DFT results

compound  symmetry  case  method  remark  result
PF2* → PF* + F* step on the Si-terminated RhSi(011) slab (MnP prototype, axes b < a < c)  -  -  harmonic transition-state theory on r²SCAN+rVV10//rev-vdW-DF2  the same calculation in rev-vdW-DF2 missed its lab check on barriers  log₁₀ of the forward rate constant kf (s⁻¹) at 200 °C 8.7; log₁₀ of the forward rate constant kf (s⁻¹) at 300 °C 9.4; log₁₀ of the forward rate constant kf (s⁻¹) at 400 °C 9.9; log10 of the reverse rate coefficient in s⁻¹ per surface site at 300 °C, for unit coverages of the reacting species -0.2
amorphous Si3N4 with surface densities of 4.3 NH2 and 4.3 NH per nm²  -  reaction NH2* + toluidine → C7H8N* + NH3 (toluidine = p-toluidine), 1.16 nm² periodic slab model  r²SCAN+rVV10  this method missed its lab check on barriers; crowded by its periodic images; its edge-sharing tetrahedra may be unusually reactive; one patch of a glass that a learned potential made; the slab has a lower form  transition-state energy relative to the adsorbed state 1.84 eV; ETS relative to the separated reactants 0.92 eV
m-HfO2(-111) surface without adsorbates  -  band of the Mo-O stretch of O bonded to Hf and Mo (the higher in wavenumber of 2 such; one mode per cell) at the reacting site after the step MoO2Cl2 → MoO2Cl* + Cl*, slab model with a cell area of 1.3 nm²  GGA-PBEsol  the product may have lower forms  bond length averaged over the stretching bonds 1.724 angstrom
Cr on W's site beside O on Se's site in free-standing monolayer 2H-WSe2  -  -  r²SCAN+rVV10  such values missed their lab check  transition level ε(0/-1) measured from the VBM 1.21 eV; transition level ε(0/-1) measured down from the CBM 0.49 eV; CTL (0/-1) w.r.t. vacuum -4.13 eV; transition level ε(-1/-2) measured from the VBM 2.36 eV; transition level ε(-1/-2) measured down from the CBM -0.66 eV; CTL (-1/-2) w.r.t. vacuum -2.98 eV
dissociative electron attachment to gas-phase MoCl4(NH2) yielding Cl⁻ and MoCl3(NH2)  -  -  ωB97M-V//ωB97X-D3(BJ)  not checked against measurements  reaction threshold energy from thermochemistry at 0 K -1.26 eV
gaseous InOBr  -  name: bromooxoindium  ωB97M-V//ωB97X-D3(BJ)  not checked against measurements; spin-contaminated  E(neutral) − E(anion) at the anion's equilibrium geometry 3.20 eV
amorphous indium gallium oxide (In:Ga = 2:1 in atomic ratio) with interstitial fluorine  -  fluoride site at q = -1, bond lengths F–Ga 2.19 Å, F–In 2.25 and 2.32 Å, Fermi level at the CBM, relative to ½F2  HSE06  a learned potential made the glass; not checked against measurements; one site in one model  ΔEf (charge -1) -2.70 eV
pristine Co(0001)  -  reaction Ru(tmm)(CO)3 → Ru(tmm)(CO)2* + CO* (Ru(tmm)(CO)3 = tricarbonyl(trimethylenemethane)ruthenium) at a full inhibitor layer of ethanol (bound by EtOH → C2H5O* + ½ H2; 5.4 per nm²), supercell area 1.47 nm², p_gas = 10 Pa  transition-state theory on r²SCAN+rVV10  not checked against measurements; from a constrained structure, not a true saddle; the inhibitors move aside, over an unknown barrier; the top may be a constrained point on the way into the layer; with estimated vibrations  log10 A (s⁻¹), reaction from the adsorbed state, 250 °C 12.6; log10 of the surface reaction rate constant relative to the adsorbed state, k in s⁻¹, T = 250 °C -1.0
splitting of a free SbOF3 molecule into neutral SbOF2 and F fragments  -  -  CCSD(T)//ωB97X-D3(BJ)  not checked against measurements  bond dissociation energy D_0 4.00 eV
TaBe12  I4/mmm  r2SCAN structure  HSE06 + Boltzmann transport with a constant mean free path  the same calculation in r2SCAN missed its lab check  apparent carrier density 1/(e·abs(⟨RH⟩)) at 295 K 2.02 ×10²² cm⁻³; Hall mobility per nm of mean free path at 295 K 1.93 cm² V⁻¹ s⁻¹
fourth transition state in the aqueous cleavage of the Si-Si bond of Si(SiH3)(OH)2-SiH3 (a cluster model of silicon) by water (helped by ethylenediamine)  -  3 further explicit waters, etchant at 1 mol/L, associative path; at this point: H transfer  ωB97M-V/SMD//B3LYP-D4  -  IAO charge on the central Si atom 1.52 e; IAO charge on the leaving Si -0.01 e
Ge  Fd-3m  periodically ordered alloy containing 1 Sn_Ge per 2 Ge lattice sites, neutral GeSn supercell, space group F-43m, (111)[11-2] shear, all other stress components relaxed  GGA-PBEsol  not checked against measurements; earlier instabilities weren't tested  τ_ideal (true shear stress, first peak) 3.09 GPa; shear strain (engineering) at peak stress 21 %; Δτ_ideal/τ_ideal(pure host) -34.8 %
the gas-phase dissociation MoCp(OH)⁺ → Mo(OH)⁺ + Cp  -  -  ωB97M-V//ωB97X-D3(BJ)  not checked against measurements  dissociation energy D_0 5.31 eV
B-substituted wurtzite AlN (16.7% cation-site substitution)  -  (0001) film, equibiaxial strain -2%, one SQS realization, cell contents Al40B8N48  r²SCAN+rVV10  this method missed its lab check; linear only in small strains; functionals disagree widely  kt2 (electromechanical coupling) 2.0 %
beta-ZrF4 (-111)  -  in-plane supercell area: 1.80 nm2  HSE06-D3(BJ)//r²SCAN+rVV10  -  E_VBM − E_vac of the slab -11.23 eV; LUMO energy of the slab with respect to the vacuum level -4.21 eV
OH-functionalized (0001) surface of 4H-SiC (one Si–OH bond per top Si atom)  -  etch step (*C)3Si(OH) + HF(g) + H2O(g) → (*C)2SiF(OH) + *CH + H2O(g) (HF breaking the Si-C back bond, with H2O as the proton's relay), lateral cell size: 0.98 nm²  HSE06-D3(BJ)//r²SCAN+rVV10  on the hexagonally stacked one of this polytype's two terraces  calculated pre-reaction bandgap of the thin slab with surface states 3.38 eV; slab valence band maximum (VBM) including surface states, relative to vacuum, before reaction -6.29 eV; E_LUMO − E_vac of the slab before reaction -2.91 eV; calculated thin-slab E_gap incl. surface states after reaction and desorption of any volatile product 3.34 eV; slab HOMO energy vs. vacuum after reaction, with any gas-phase product removed -6.52 eV; slab LUMO energy vs. vacuum after reaction, with any gas-phase product removed -3.18 eV